DFT results

r2SCAN meta-GGA predicts that Hf₆Fe₅Co (Immm) has an average Bader volume of Hf of 13.9 Å³, an average Bader volume of Fe of 17.1 Å³ and an average Bader volume of Co of 17.0 Å³.
r2SCAN meta-GGA predicts that Sr₂NiIr₂ (Immm) has an average Bader volume of Sr of 18.7 Å³, an average Bader volume of Ni of 18.8 Å³ and an average Bader volume of Ir of 26.4 Å³.
r2SCAN+U gives CaGa₂MoO₆ (C2/c) an average Bader volume of Ca of 11.3 Å³, an average Bader volume of Ga of 8.9 Å³, an average Bader volume of Mo of 10.8 Å³ and an average Bader volume of O of 13.9 Å³.
r2SCAN meta-GGA gives BaRhPuS₃ (Cmcm) an average Bader volume of Ba of 25.7 Å³, an average Bader volume of Rh of 18.4 Å³, an average Bader volume of Pu of 18.6 Å³ and an average Bader volume of S of 25.2 Å³.